Simulation summary

CaPdAs2O6 (R3); r2SCAN meta-GGA; directional harmonic mean hole mass ⟨1/m_h*⟩⁻¹: 6.145 m0; shear modulus (VRH average): 26.60 GPa; Hill Young's modulus E_H: 71.28 GPa; elastic constant C11: 127.4 GPa; elastic constant C12: 61.18 GPa
CaAg2Te2 (P-3m1); mBEEF; directional harmonic mean hole mass ⟨1/m_h*⟩⁻¹: 0.289 m0
NaAgC2 (P4/mmm); mBJ; directional harmonic mean hole mass ⟨1/m_h*⟩⁻¹: 1.099 m0
CsNaPH (P3m1); DFT (PBEsol) (remark: doubtful); directional harmonic mean hole mass ⟨1/m_h*⟩⁻¹: 1.587 m0
Mg2ZnCdO4 (I-4); r2SCAN meta-GGA; directional harmonic mean hole mass ⟨1/m_h*⟩⁻¹: 1.144 m0; max. Γ phonon freq. (computed cell): 554.9 1/cm; energy of mixing ΔE_mix (reference states: MgCdO2 and MgZnO2, both in space group I-42d): 11.56 meV atom⁻¹
RbNaMgO2 (C2/c); DFT (PBEsol) (remark: doubtful); directional harmonic mean hole mass ⟨1/m_h*⟩⁻¹: 5.614 m0
Lu2BiPO6 (R3m); r2SCAN meta-GGA (remark: doubtful); directional harmonic mean hole mass ⟨1/m_h*⟩⁻¹: 5.917 m0
In5Al3P8 (R3m); optB88-vdW; directional harmonic mean hole mass ⟨1/m_h*⟩⁻¹: 0.247 m0
Ti2Hf5C7 (R3m); DFT (PBEsol) (remark: doubtful); directional harmonic mean hole mass ⟨1/m_h*⟩⁻¹: 1.137 m0
K2CsI2Br (Immm); TASK; directional harmonic mean hole mass ⟨1/m_h*⟩⁻¹: 1.614 m0
NaLi2BN2 (I4/mmm); HLE17 (remark: doubtful); directional harmonic mean hole mass ⟨1/m_h*⟩⁻¹: 1.313 m0
Y3LuO6 (P3m1); LAK; directional harmonic mean hole mass ⟨1/m_h*⟩⁻¹: 1.032 m0